1. silver palladium fluoride (AgPdF5) (space group Immm), (001) facet, top layer F, then AgPdF3: r²SCAN Δz of surface F (positive away from the slab center) -0.06 angstrom
2. Cr1.5Nb0.5AlC (space group P63/mmc), randomly substituted solid solution: r²SCAN energy of mixing 57.9 meV per atom, interaction parameter of mixing Ω_mix 0.618 eV per shared site, mass density 5.53 g/cm³, departure of the cell volume from Vegard's law (positive if larger) 1.9 %
3. lanthanum molybdenum oxide (La2Mo2O7) (space group Pnnm), La–Mo antisite pair, charge: 0: r²SCAN+U E_f (close antisite pair) 3.69 eV
4. wurtzite gallium(III) nitride (space group P63mc), substitutional Ca impurity at the Ga site paired with a substitutional Mg impurity at the Ga site: r²SCAN binding energy Eb for Ca_{Ga}^0 + Mg_{Ga}^- -> (Ca_{Ga}–Mg_{Ga})^- (energy cost of separating the pair) 0.15 eV, binding energy Eb for Ca_{Ga}^- + Mg_{Ga}^- -> (Ca_{Ga}–Mg_{Ga})^2- (energy cost of separating the pair) -0.51 eV
5. InGaO3 (space group R-3), F on O's site, in the growth that favours it most: r²SCAN with HSE06 band edges charge-state +1 formation energy (EF at the VB maximum) -2.96 eV, charge-state 0 formation energy (EF at the VB maximum) 0.44 eV
6. 10H-silicon carbide (space group P3m1): r²SCAN with HSE06 band edges p-type doping limit above the VBM -0.54 eV, n-type doping limit below the CBM -1.46 eV
7. SmSeO3Cl (space group Pnma), substitutional Hf impurity at the Sm site: r²SCAN with HSE06 band edges (remark: further charges may be stable) zero-phonon line for hole capture in charge state -1 3.87 eV, relaxation energy for hole capture in charge state -1 1.26 eV, average phonon energy for hole capture in charge state -1 58 meV, classical hole capture barrier (q = -1) 1.34 eV, Eem (radiative h⁺ capture, initial charge -1) 2.60 eV, FWHM at 300 K of the luminescence from hole capture by a centre of charge -1 0.71 eV
8. Sr2GaTaO6 (strontium gallium tantalate) (space group I4/m), substitutional Cr impurity at the Ta site: HSE06 (0/+) defect level above the top of the valence band 0.76 eV, (0/+) defect level below the bottom of the conduction band 4.90 eV, (−/0) defect level above the top of the valence band 1.29 eV, (−/0) defect level below the bottom of the conduction band 4.38 eV, (2−/−) defect level above the top of the valence band 2.18 eV, (2−/−) defect level below the bottom of the conduction band 3.48 eV
9. alpha-quartz silicon dioxide, oxygen divacancy: PBE0 (remark: v_O–v_O(+4) may not be converged) binding energy Eb for V_{O}^2+ + V_{O}^2+ -> (V_{O}–V_{O})^4+ (energy cost of separating the pair) 0.59 eV
10. ZrGeO4 (zirconium germanate) (space group I41/amd), (110) facet, top layer 2 O, then ZrGe: r²SCAN surface formation energy 1.28 J m-2
11. (101)-oriented L10 AuCu surface, top layer AuCu, then AuCu: r²SCAN Δz of surface Au (positive away from the slab center) 0.05 angstrom, Δz of surface Cu (positive away from the slab center) -0.07 angstrom
12. Fe0.767Ni0.233Al (space group Pm-3m), randomly substituted solid solution: r²SCAN (remark: The cell didn't keep the structure that is given, since it was strained by 5%, so its values are those of a distorted form) energy of mixing 0.2 meV per atom, interaction parameter of mixing Ω_mix 0.002 eV per shared site, mass density 5.64 g/cm³, departure of the cell volume from Vegard's law (positive if larger) -0.9 %